Crystal & Symmetry & Functional & Remark & Formation energy from the elements [eV/atom] & experiment \\
\hline
Cd1 Mn1 Te2 & I-42d, No. 122 & MACE-MPA-0 (machine-learned potential) & not the ground state & -0.32 & - \\
ruthenia & I41/amd, No. 141 & GGA-PBEsol & - & -0.94 & RuO2 (P42/mnm): formation enthalpy -72.8 kcal/mol (298 K) \\
Cr1 Cu2 O8 P2 & P-1, No. 2 & PBE+U & - & -2.07 & - \\
Al2 Ga2 O8 Si1 & C2/m, No. 12 & SevenNet-0 (machine-learned potential) & - & -2.50 & - \\
PdAgCuIn & P3m1 & GGA-PBE & - & -0.01 & - \\
NbRh3 & Pm-3m & r²SCAN & doubtful: it includes the strain energy of another functional's geometry & -0.56 & - \\
As1 Li1 Na2 O4 & P-6m2, No. 187 & r²SCAN & doubtful: it includes the strain energy of another functional's geometry & -1.43 & - \\
In2 O6 Sc1 Y1 & P-3m1, No. 164 & MACE-MPA-0 (machine-learned potential) & - & -2.62 & - \\